First-principles data

MgTi<sub>3</sub>O<sub>6</sub>, (11-20) slab, around 8 Å in thickness, indices relative to the ordered structure's axes, outermost O exchanged for N; HSE06; E<sub>vac</sub> − E<sub>CBM</sub>: 4.66 eV
BaZnO2 (Pna21), (100) surface, 6.3 Å film; HISS; E<sub>vac</sub> − E<sub>CBM</sub>: 0.77 eV
scheelite-type YVO4 (I41/a), (101) surface, 9.1 Å film; GGA-PBEsol; E<sub>vac</sub> − E<sub>CBM</sub>: 3.48 eV
tetragonal Sr<sub>2</sub>AlBiO<sub>6</sub> (100) (I4/m), d<sub>slab</sub> = 11.1 Å; r²SCAN; E<sub>vac</sub> − E<sub>CBM</sub>: 5.54 eV
trigonal YAgS<sub>2</sub> (11-20) (P3m1), d<sub>slab</sub> = 6.0 Å; r²SCAN; E<sub>vac</sub> − E<sub>CBM</sub>: 2.93 eV
tetragonal NaAg<sub>2</sub>Cl<sub>3</sub> (001) (I4/mmm), d<sub>slab</sub> = 16.4 Å; HISS; E<sub>vac</sub> − E<sub>CBM</sub>: 3.44 eV
monoclinic Ag<sub>2</sub>GeTe<sub>3</sub> (010) (Cc), d<sub>slab</sub> = 13.3 Å; HSEsol+SOC; E<sub>vac</sub> − E<sub>CBM</sub>: 4.53 eV
tetragonal BaMgBiH (101) (P4/nmm), d<sub>slab</sub> = 8.4 Å; LDA; E<sub>vac</sub> − E<sub>CBM</sub>: 3.53 eV
HgGa4Sb4Te (R3m), (11-20) surface, 4.4 Å film; HSE06; E<sub>vac</sub> − E<sub>CBM</sub>: 3.71 eV
D4-ordered AgSbTe<sub>2</sub> (110), d<sub>slab</sub> = 6.0 Å; LDA; E<sub>vac</sub> − E<sub>CBM</sub>: 4.19 eV
tetragonal BaGeAs<sub>2</sub> (110) (I-42d), d<sub>slab</sub> = 15.8 Å; r²SCAN+D3(BJ)-ATM; E<sub>vac</sub> − E<sub>CBM</sub>: 3.07 eV
tetragonal Sr<sub>2</sub>MnO<sub>3</sub>F (100) (P4/nmm), d<sub>slab</sub> = 7.6 Å; r²SCAN (remark: not the ground state); E<sub>vac</sub> − E<sub>CBM</sub>: 3.29 eV
Ga3AlN2As2 (Cm), (010) surface, 5.3 Å film; LDA; E<sub>vac</sub> − E<sub>CBM</sub>: 4.56 eV
monoclinic Pb<sub>3</sub>Zn<sub>2</sub>S<sub>5</sub> (010) (C2/m), d<sub>slab</sub> = 6.1 Å; HSE06; E<sub>vac</sub> − E<sub>CBM</sub>: 3.99 eV
trigonal HgGeSe (11-20) (P3m1), d<sub>slab</sub> = 7.9 Å; GGA-PBEsol; E<sub>vac</sub> − E<sub>CBM</sub>: 4.04 eV
monoclinic SrInClBr<sub>2</sub> (010) (P2<sub>1</sub>/m), d<sub>slab</sub> = 14.1 Å; HSE12+SOC; E<sub>vac</sub> − E<sub>CBM</sub>: 1.98 eV